First-principles data

When TiNb2Ni9 [Pmmn] is calculated with r2SCAN meta-GGA, the volume is 11.8 Å³/atom.

We ran r2SCAN meta-GGA on PrAuSn [P63mc] and found that its energy of formation is -0.92 eV/atom.